Calculated properties

r²SCAN+U gives PuCd2HgO6 (space group P1) a Pu 5f orbital occupancy per atom of 4.7, an occupied Pu 5f band centre relative to the VBM of -2.11 eV, an O 2p orbital occupancy per atom of 4.8 and an occupied O 2p band centre relative to the VBM of -2.71 eV.

r2SCAN predicts that RuNb3(PO4)6 (space group R3) has an O 2p orbital occupancy per atom of 5.0 and an occupied O 2p band centre relative to the VBM of -5.52 eV.